DFT results

Formula; Space group; Case; Method; Remark; Result
Ba1 O6 Pb1 Zr2; Pmm2; -; MACE-MPA-0 (machine-learned potential); -; ΔE_f -2.98 eV per atom
half-Heusler ScNiSb; F-43m; Vac_{Sb}[0], 48-atom supercell; GGA-PBEsol; doubtful; "total magnetic moment per cell 0.325 μ_B; largest local magnetic moment (spin contribution) 0.015 μ_B"
Ni3Cu2; I4/mmm; (110) surface, 5.2 Å film; EAM (force field); -; surface energy per unit area 2.81 J/m^2
C2 Hf1 Ta1; R-3m; -; GGA-PBE; -; density of states within about 0.4 eV of the Fermi energy 0.262 states/eV per atom